LaPd<sub>4</sub>B (P6/mmm, hexagonal), (10-11) surface plane; DFT-r2SCAN; vacuum work function: 3.88 eV
K3Sc10S15 (C2/m), (001) surface; DFT-r2SCAN; vacuum work function: 0.69 eV